Calculated properties

| Crystal | Symmetry | System | Theory | Specific surface energy [J/m^2] |
|---|---|---|---|---|
| ScNi2Ge3(101) slab | I4/mmm, #139 | 7.7 Å film | PET-OMat-S (machine-learned potential) | 1.29 |
| CoNiCu3(11-20) slab | R3m, #160 | 6.2 Å film | GGA-PBEsol | 2.28 |